First-principles data

crystal, symmetry, system, method, mean atomic volume [Å3/atom]
intermetallic Co2RhNi2Al5, Amm2, -1% isotropic strain within the (010) plane, GGA-PBEsol, 12
Mo4SiC2P, P-6m2, -, r²SCAN, 13